[PW6B95-D3(BJ)//ωB97X-D3(BJ)] gas-phase adduct of ZnCl2 with CH3OH preceding protonolysis to Zn(CH3O)Cl and HCl, total electron spin 0 (remark: not checked against measurements): relative enthalpy ΔH at 298 K (isolated reactants taken as zero) = -67.3 kJ mol⁻¹
[ωB97M-V//ωB97X-D3(BJ)] reactant complex of the gas-phase reaction HfCp2Cl2 + Si(NH2)4 → Hf(NHSi(NH2)3)CpCl2 + CpH, singlet; second reactant: a molecular model of an amino group; surface modeled: silicon nitride (remark: not checked against measurements): relative enthalpy ΔH at 298 K (isolated reactants taken as zero) = -32.0 kJ mol⁻¹
[PBE0-D3(BJ)//ωB97X-D3(BJ)] product complex for the gas-phase ligand-exchange reaction SiH2I2 + AlH3 → SiH3I + AlH2I, total electron spin 0 (remark: not checked against measurements): relative enthalpy ΔH at 298 K (isolated reactants taken as zero) = -116.0 kJ mol⁻¹
[ωB97M-V//ωB97X-D3(BJ)] reactant complex (RC) for the abstraction RuCl2(CO)3(g) + H(g) → RuCl(CO)3(g) + HCl(g), doublet state (remark: not checked against measurements): relative enthalpy ΔH at 298 K (isolated reactants taken as zero) = -149.8 kJ mol⁻¹
[PW6B95-D3(BJ)//ωB97X-D3(BJ)] reactant complex of the gas-phase abstraction Co(tmeda)Cl2 + SiH3 → Co(tmeda)Cl + SiH3Cl, triplet; tmeda: tetramethylethylenediamine (remark: not checked against measurements; spin-contaminated): relative enthalpy ΔH at 298 K (isolated reactants taken as zero) = -95.0 kJ mol⁻¹
[PBE0-D3(BJ)//ωB97X-D3(BJ)] ligand-transfer intermediate in the gas-phase reaction TiF4 + AlH3 → TiHF3 + AlH2F, singlet state, old and new bonds both present (remark: not checked against measurements): relative enthalpy ΔH at 298 K (isolated reactants taken as zero) = -87.5 kJ mol⁻¹
[PBE0-D3(BJ)//ωB97X-D3(BJ)] ligand-transfer intermediate in the gas-phase reaction ZrCl4 + AlH(CH3)2 → ZrHCl3 + Al(CH3)2Cl, singlet state, old and new bonds both present (remark: not checked against measurements): relative enthalpy ΔH at 298 K (isolated reactants taken as zero) = -98.7 kJ mol⁻¹
[ωB97M-V//ωB97X-D3(BJ)] reactant complex of the gas-phase reaction Ru(chd)(CO)2 + Si(OOH)(OSiH3)3 → RuH(OOSi(OSiH3)3)(chd)(CO)2, singlet; second reactant: a molecular model of a hydroperoxide; surface modeled: silica; chd: 1,3-cyclohexadiene (remark: not checked against measurements): relative enthalpy ΔH at 298 K (isolated reactants taken as zero) = -129.7 kJ mol⁻¹